First-principles data

compound  symmetry  method  volume [Å³/atom]
trigonal In4ScBAs5N  P3m1  PBEsol  23.8